Computed values

aqueous cleavage of the Sn-O bond of Sn(CH3)(OH)2-OSn(OH)2CH3 (a cluster model of a tin-oxo resist) by HF2⁻ with NH4⁺, explicit solvation by 3 extra waters, 1 molar etchant in preassociated form, bond from metal to entering group formed first; PBE0-D3(BJ)/SMD//B3LYP-D4 (remark: this method missed its lab check; includes the metal's uptake of water; the metal may hold too few waters; forms with a further bridge, which can be much lower, were left out); free energy of intermediate 3 with respect to the isolated reactants at 25 °C (bond not yet cleaved, metal bearing a new group other than water): -51.0 kJ/mol; TS4 Gibbs energy ΔG referenced to the separate reactants at 25 °C (Sn–O bond rupture): -26.1 kJ/mol; G(product complex) − G(separated reactants) at 25 °C: -43.6 kJ/mol
cleavage of the Ge–O bond by HCl in water for the Ge(OH)F2-OSiH3 cluster model of oxidized SiGe, 3 additional explicit water molecules, 1 M preassociated etchant, associative pathway; ωB97M-V/C-PCM//B3LYP-D4 (remark: this method missed its lab check); G(INT3, adduct) − G(separated reactants) at 25 °C: -6.7 kJ/mol; TS4 Gibbs energy ΔG referenced to the separate reactants at 25 °C (Ge–O bond rupture): 11.2 kJ/mol; G(product complex) − G(separated reactants) at 25 °C: 4.7 kJ/mol
Si-O bond-breaking step in wet etching of SiO2 (modeled by the SiF3-OSi(OH)3 cluster) by liquid water, associative reaction in pure water with 2 more waters included explicitly; r2SCAN-D4/SMD//B3LYP-D4 (remark: this method missed its lab check); G(INT3, adduct) − G(separated reactants) at 25 °C: 18.7 kJ/mol; TS4 Gibbs energy ΔG referenced to the separate reactants at 25 °C (Si–O bond rupture): 27.8 kJ/mol; G(product complex) − G(separated reactants) at 25 °C: 10.5 kJ/mol
aqueous cleavage of the Si-O bond of the silicon oxynitride cluster model Si(NH2)2(OH)-OSiH3 by F⁻ with NH4⁺, 3 additional explicit water molecules, 1 M preassociated etchant, associative pathway; ωB97M-V/SMD//B3LYP-D4 (remark: this method missed its lab check); G(INT3, adduct) − G(separated reactants) at 25 °C: -33.2 kJ/mol; TS4 Gibbs energy ΔG referenced to the separate reactants at 25 °C (Si–O bond rupture): 34.6 kJ/mol; G(product complex) − G(separated reactants) at 25 °C: 4.1 kJ/mol